- (10$\bar{1}$0) CsSb(PO$_4$)$_2$ surface (P$\bar{3}$, No. 147), terminated by O (out of PO$_2$) over PO (out of PO$_2$) and O, from the bulk band edges: HSE06 valence band maximum below the vacuum level 9.27 eV
- PdP$_2$O$_6$ (Pmna, No. 53), neutral point defect V$_{O}$, O-rich chemical potentials, position 8i, (x, y, z) = (0.11, 0.26, 0.83): r2SCAN E$_{form}$ 3.01 eV
- BiAsSe3 (R3m), (0001) surface, ending in Se over As, from the bulk band edges: r2SCAN+rVV10 valence band maximum below the vacuum level 5.62 eV
- ordered Ga$_{0.75}$Al$_{0.25}$N (Cm, No. 8), point defect H$_{i}$, under the most favorable growth conditions for the defect: r2SCAN with HSE06 band edges defect formation energy ΔH$_D$,q (q = +1, E$_F$ = E$_V$) 0.17 eV, defect formation energy ΔH$_D$,q (q = 0, E$_F$ = E$_V$) 3.61 eV, defect formation energy ΔH$_D$,q (q = -1, E$_F$ = E$_V$) 5.72 eV